Computed values

- LiF in Fm-3m: PBEsol Hill-averaged Poisson ratio 0.210, longitudinal sound velocity vl (polycrystalline) 7.293 km s⁻¹, transverse wave speed cT in a polycrystalline solid 4.420 km s⁻¹, Debye temperature ΘD from the average sound velocity 726.0 K; vs observed: Poisson's ratio = 0.225, longitudinal speed of sound = 7.16 km/s, transverse speed of sound = 4.301 km/s (rock salt, 295 K, adiabatic, Hill average from single-crystal constants, ultrasonic pulse), Debye temperature = 732 K (calorimetric, low-temperature specific heat)
- bcc barium: PBEsol Hill-averaged Poisson ratio 0.222, longitudinal sound velocity vl (polycrystalline) 2.122 km s⁻¹, transverse wave speed cT in a polycrystalline solid 1.269 km s⁻¹, Debye temperature ΘD from the average sound velocity 107.9 K; vs observed: Poisson's ratio = 0.28 (bcc, polycrystal, derived from measured elastic moduli), longitudinal speed of sound = 2080 m/s, or 2.08 km/s (bcc, 293 K), transverse speed of sound = 1160 m/s, or 1.16 km/s (295 K), Debye temperature = 110 K (approximate value)
- half-Heusler NbRuSb in F-43m: PBEsol Hill-averaged Poisson ratio 0.331, longitudinal sound velocity vl (polycrystalline) 5.543 km s⁻¹, transverse wave speed cT in a polycrystalline solid 2.788 km s⁻¹, Debye temperature ΘD from the average sound velocity 348.1 K
- rock salt barium oxide in Fm-3m, P = 6 GPa: LDA Hill-averaged Poisson ratio 0.329, longitudinal sound velocity vl (polycrystalline) 5.080 km s⁻¹, transverse wave speed cT in a polycrystalline solid 2.566 km s⁻¹, Debye temperature ΘD from the average sound velocity 320.3 K; vs observed: BaO (rock salt, Fm-3m) at ambient pressure: Poisson's ratio = 0.297 (298 K, adiabatic, Hill average of single-crystal constants, ultrasonic pulse), longitudinal speed of sound = 4.489 km/s (280 K, adiabatic, Hill average of single-crystal constants, ultrasonic pulse), transverse speed of sound = 2.43 km/s (298 K, adiabatic, Hill average of single-crystal constants, ultrasonic pulse), Debye temperature = 291.6 K (298 K, from elastic constants, Hill average of single-crystal constants)
- rock salt calcium sulfide: LDA Hill-averaged Poisson ratio 0.226, longitudinal sound velocity vl (polycrystalline) 6.795 km s⁻¹, transverse wave speed cT in a polycrystalline solid 4.041 km s⁻¹, Debye temperature ΘD from the average sound velocity 478.9 K
- MgAuSb in F-43m: PET-OMAD-S (machine-learned potential) Hill-averaged Poisson ratio 0.354, longitudinal sound velocity vl (polycrystalline) 3.449 km s⁻¹, transverse wave speed cT in a polycrystalline solid 1.640 km s⁻¹, Debye temperature ΘD from the average sound velocity 194.9 K